First-principles data

Calculations on Ta3Nb3C2N4 (space group Cm) (+2% (001) biaxial strain) with PET-OMat-S (machine-learned potential) yield a volume of 11 Å³/atom. Calculations on TiTa5Al6 (space group P2/m) (at 12 GPa) with DFT (r2SCAN) yield a volume of 15 Å³/atom. With r²SCAN+D3(BJ)-ATM, we obtain for AgScBi2O7 (space group I-4m2) (at 2.5 GPa) a volume of 15 Å³/atom. Calculations on Ga6AlAs6Sb (space group Cm) (at 2 GPa) with DFT-LDA yield a volume of 23 Å³/atom.